DFT results

crystal  case  functional  remark  Bader effective charge of copper in the ground state [e]  Q_Bader of Cu (final state, incl. core-hole charge) [e]  peak-to-peak variation of the initial-state copper 2p3/2 shift among like atoms [eV]
adsorbate-free Cu(111)  surface Cu atom (bonded to 9 Cu, and to Cl and W of the adsorbate; 0.1 Å above the adsorbate-free surface's top heavy atom; one of 3 alike) beside the adsorbed product of the step WCl5 → WCl4* + Cl*, coverage 1.14 per nm²  r2SCAN on r2SCAN+rVV10 geometries  may be in another magnetic state; the product may have lower forms  0.13  0.64  0.22